Computed values

At the r2SCAN level, GaAl3N3Sb (Cm, monoclinic) shows an average DOS within approximately ±0.2 eV of the Fermi level of 0.268 states/eV per atom.
At the LDA level, BaZrAs2 (P6_3/mmc, hexagonal) (+1% biaxial strain in the (10-10) plane) shows an average DOS within approximately ±0.2 eV of the Fermi level of 0.214 states/eV per atom.
According to PBEsol+SOC, Pd2CuGa (P4/mmm, tetragonal) (-1.6% biaxial strain in the (001) plane) has an average DOS within approximately ±0.2 eV of the Fermi level of 0.192 states/eV per atom.
According to PBEsol, SrAg2Sn2 (P4/nmm) (remark: doubtful) has an average DOS within approximately ±0.2 eV of the Fermi level of 0.490 states/eV per atom.
At the HSE06 level, MoCo4Al5 (P4/mmm, tetragonal) (remark: doubtful: the cells may be in different spin or electronic states, so their differences needn't come from the stated change) shows an average DOS within approximately ±0.2 eV of the Fermi level of 0.282 states/eV per atom.
According to HSE06, Cu3Ni2AgIn2 (R3m) has an average DOS within approximately ±0.2 eV of the Fermi level of 0.312 states/eV per atom.
According to PBEsol, VCrMnGe (F-43m, cubic) (-3.6% uniaxial strain along [110]) (remark: doubtful) has an average DOS within approximately ±0.2 eV of the Fermi level of 0.804 states/eV per atom, a mean carrier speed at the Fermi energy of 2.009 10⁵ m/s, a degree of spin polarisation around E_F of -63.76 %, a highest spin moment of any atom of 1.305 μB, a spin-orbit-induced magnetic anisotropy energy (positive for an easy axis) of -0.006 meV per atom and a MAE per unit volume (positive for easy-axis anisotropy) of -0.088 MJ/m³.
According to PBEsol, rocksalt ScN (Fm-3m, cubic) (+1.5% biaxial strain in the (110) plane) has an average DOS within approximately ±0.2 eV of the Fermi level of 0.028 states/eV per atom, a strain energy of 7.457 meV per atom and a mean biaxial stress (tension positive) of 7.001 GPa.